With HSE06 hybrid DFT, we obtain for an O vacancy near the interface of SiO2 on both polar faces of 4H-SiC (5.0 Å from interface 1 on the amorphous SiO2 side, Si-face (0001) 4H-SiC/SiO2 interface, bonded to 2 Si atoms) (remark: one site in one model; a metastable level; this method missed its lab check; includes rebonding) a vertical level above valence band of 4H-SiC (charge +2 to +1) of 3.23 eV, a relaxation energy after the vertical transition (charge +2 to +1) of 2.65 eV and a mass-weighted displacement ΔQ between the charge states (+2/+1) of 10.1 amu^½ Å.
Calculations on an O vacancy near the (0001)-oriented 4H-SiC/Al2O3 interface (1.8 Å inside the a-Al2O3 layer, measured from interface 2 with the C-face (000-1) of 4H-SiC, site bonded to 3 Al atoms) with HSE06 hybrid DFT (remark: one site in one model; the glass itself may hold the carrier; this method missed its lab check; includes rebonding) yield a vertical level above valence band of 4H-SiC (charge 0 to -1) of 3.39 eV, a relaxation energy after the vertical transition (charge 0 to -1) of 0.97 eV, a vertical level above valence band of 4H-SiC (charge -1 to 0) of 1.20 eV, a relaxation energy after the vertical transition (charge -1 to 0) of 1.22 eV and a mass-weighted displacement ΔQ between the charge states (0/-1) of 5.0 amu^½ Å.